Simulation summary

bare Cu(111) slab, reaction HfCl4 → HfCl3* + Cl* at a full inhibitor layer of benzoic acid (bound by PhCOOH → C7H5O2* + ½ H2; 5.4 per nm²), A = 1.48 nm², P = 10 Pa by transition-state theory on rev-vdW-DF2//r2SCAN+rVV10 (remark: not checked against measurements; an inhibitor lifts off the surface, over an unknown barrier; from a constrained structure, not a true saddle; includes a rearrangement of the surface; the inhibitors move aside, over an unknown barrier; the top may be a constrained point on the way into the layer; with estimated vibrations) → decadic logarithm of the rate coefficient in s⁻¹ for reaction out of the adsorbed state at 250 °C -5.1